Task: estimate the PET-OMat-S (machine-learned potential) result for Co3IrAlGa3 (Pmmm).
Answer: bulk modulus B0 181 GPa

Task: estimate the mBEEF result for Tl7InTe4 (P3m1) (remark: doubtful: it includes the strain energy of another functional's geometry).
Answer: E_mix (ref. In2Te and Tl2Te, both P-3m1) 3.162 meV/atom